Calculated properties

* CsBi$_6$NiGe$_4$Te$_{18}$ in P$\bar{3}$m1: r2SCAN+rVV10 volume 42 Å³/atom